{"compound": "cubic Y2O3", "space_group": "Ia-3", "system": "Na on Y's site, site 8a at 0 0 0", "method": "DD-RSH-CAM", "emission bandwidth at 300 K for electron capture by a center of charge -1 [eV]": 0.71}
{"compound": "c-elemental silicon", "system": "B_Si–Ga_Si", "method": "r2SCAN", "E_bind (isolated defects minus complex) for B_Si^-1 + Ga_Si^-1 -> (B_Si–Ga_Si)^-2 [eV]": -0.42}
{"compound": "KBePO4 (potassium beryllium phosphate)", "space_group": "No. 33", "system": "point defect Al_Be, in the growth limit that most favours this defect", "method": "r²SCAN with HSE06 band edges", "E_form at the VBM (q = +1) [eV]": -3.43, "E_form at the VBM (q = 0) [eV]": 2.62, "E_form at the VBM (q = -1) [eV]": 7.80}
{"compound": "NdRh3Si2", "space_group": "No. 74", "system": "(110) facet, terminated by half a layer of Rh, with Si beneath", "method": "r2SCAN", "electron work function [eV]": 4.28}
{"compound": "Li15Nb16O48", "space_group": "No. 146", "method": "r2SCAN", "shortest Nb–O bond length [Å]": 1.86, "shortest Li–O bond length [Å]": 2.02}
{"compound": "B6As (boron subarsenide)", "space_group": "No. 166", "system": "point defect Se_As", "method": "r²SCAN with HSE06 band edges", "remark": "further charges may be stable", "(+1/0) donor level above the valence band [eV]": 2.31, "(+1/0) donor level below the conduction band [eV]": 1.09}
{"compound": "Ag2CdZn3Ga2S8", "space_group": "P1", "system": "(010) surface, ending in AgS over GaS and, on the other side, ending in S over Ag", "method": "r2SCAN", "average surface energy [J m-2]": 0.50, "mean direction-averaged surface stress (tensile positive) [N/m]": 0.2}
{"compound": "MgGa2Se2S2", "space_group": "No. 166", "method": "HSE06", "calculated Eg (monolayer) [eV]": 2.62}
{"compound": "Ni2Pt7", "space_group": "P-31m", "system": "(0001) surface, ending in 3 Pt over Ni2Pt", "method": "r2SCAN", "mean of the two principal surface stresses (tension positive) [N/m]": 3.0}
{"compound": "ThHTeI", "space_group": "R3m", "method": "r²SCAN+rVV10", "formation energy per atom [eV atom⁻¹]": -1.26}
{"compound": "thoreaulite (SnTa2O6)", "system": "point defect H_i", "method": "DD-RSH-CAM", "(+1/−1) transition level above the valence band [eV]": 2.77, "(+1/−1) transition level below the conduction band [eV]": 0.72}
{"compound": "monoclinic zirconium(IV) oxide", "space_group": "No. 14", "system": "Ga_Zr–Ti_Zr", "method": "HSE06", "remark": "shallow levels aren't counted", "q_min (most negative stable charge) [e]": -3}